wurtzite AlN (space group P63mc), Hf on Al's site next to a vacancy of Al, charge +1, spin 3/2, about Cs symmetry, nucleus: Al with 4 N at 1.87 to 1.89 Å, 1.89 Å from the atom with the most spin, mean of 2 alike / DD-PBE0 on HSE06 geometries (remark: the ground state is unsure) / ²⁷Al quadrupolar coupling constant 4.05 MHz / Voronoi spin population of the atom 0.004 electrons